First-principles data

PtLaI (P-3m1) was studied in PET-MAD-S 1.6+D3(BJ) (machine-learned potential) (remark: doubtful: it relaxed to a cell whose proportions differ from the given one's by over 8%), where its bulk modulus K equals 31 GPa.

Within DFT-HSE06, Cu4NiZr (F-43m) is found to have a bulk modulus K of 147 GPa.

Al2Mg2CaN4 (Cm) was studied in PET-OMat-S (machine-learned potential), where its bulk modulus K equals 126 GPa.

Within SevenNet-0 (machine-learned potential), ScY2Ge2 (P4/mbm) is found to have a bulk modulus K of 73 GPa.

Within SevenNet-l3i5 (machine-learned potential), CoFe7 (P-6m2) is found to have a bulk modulus K of 232 GPa.

Sn5Se7 (C2/m) was studied in PET-OMat-S (machine-learned potential), where its bulk modulus K equals 19 GPa.

Within PET-OMat-S (machine-learned potential), MgPbGeSnSe4 (Imma) is found to have a bulk modulus K of 51 GPa.

In2Mg4N (I41/amd) was studied in DFT-PBEsol, where its bulk modulus K equals 63 GPa.